Calculated properties

Task: estimate the PBE result for Pd4Al3Ga in No. 146.
Answer: formation energy -0.84 eV per atom

Task: estimate the PBEsol result for PtCdAl2 in No. 164 (on the lattice of PtZnAl2).
Answer: density of states within about 0.2 eV of the Fermi level 0.458 states/eV per atom and mean Fermi velocity 7.946 10⁵ m/s

Q: What does r2SCAN give for Mg5Zn2O7 in No. 12?
A: The electron effective mass is 0.34 electron masses.

Task: estimate the PBE result for CaGaGeH in No. 156 (-1% biaxial strain in the (0001) plane).
Answer: calculated band gap 0.48 eV

Q: What does PBE give for PbHgSeTe in R3m?
A: The volume is 29.9 Å³ per atom.

Q: What does PBE+D3(BJ) give for ZnZrO2Br2 in No. 99?
A: The volume is 17.9 Å³ per atom.

Task: estimate the PBE result for Mn3Ni20As6 in No. 225.
Answer: magnetic moment 0.49 μB per atom

Q: What does LDA (VWN) give for MnIr2Au in Pmm2 (on the lattice of MnCo2Au)?
A: The density of states within about 0.2 eV of the Fermi level is 1.057 states/eV per atom, the mean Fermi velocity is 1.952 10⁵ m/s, the spin polarisation near the Fermi level is 1.97 % and the largest spin moment on one atom is 2.798 μB.